lone ruthenium adatom on a pseudomorphic Ag monolayer film on Mo(110) by RPBE (remark: not checked against measurements; the clean slab's structure differs between functionals; the added element's arrangement is assumed) -> hopping diffusion barrier in the easiest direction 0.244 eV, barrier for exchange with a surface atom 0.453 eV
3-layer stack of InSe in AbbA CaaC AbbA stacking, stacking order: bottom → top, anions: uppercase, doping: symmetric dual gate, carrier temperature: 300 K, geometry: fixed, step: top vacuum − bottom vacuum, each extrapolated to midway between the outermost atoms by LDA (remark: the same calculation in r2SCAN+rVV10 missed its lab check) -> electrostatic potential step with 3×10¹³ holes per cm² 0.0 mV, electrostatic potential step with 1×10¹³ holes per cm² 0.0 mV, electrostatic potential step with 0.3×10¹³ holes per cm² 0.0 mV, electrostatic potential step with no carriers 0.0 mV, electrostatic potential step with 0.3×10¹³ electrons per cm² 0.0 mV, electrostatic potential step with 1×10¹³ electrons per cm² 0.0 mV